Compound, Symmetry, Functional, DOS near E_F (about ±0.4 eV) [states/eV per atom]
TaIr3O8, R-3, MS0, 0.397
IrCuO4, I41md, LDA, 0.596